crystal  space group  method  states at the Fermi level per eV per atom of its element (Co 3d)  states at the Fermi level per eV per atom of its element (Ir 5d)
Co2Ir  Immm  r²SCAN  0.79  0.55